When tetragonal NiIr intermetallic (P4/mmm, No. 123) is calculated with r2SCAN meta-GGA (remark: doubtful: the cell and its end members may not have kept one structure), the energy of mixing from Ir and Ni in the Fm-3m structure is 57.23 meV/atom.
We ran DFT (PBEsol) on cubic NiIr<sub>3</sub> intermetallic (Pm-3m, No. 221) (remark: doubtful: it includes the strain energy of another functional's geometry) and found that its energy of mixing from Ir and Ni in the Fm-3m structure is 107.6 meV/atom.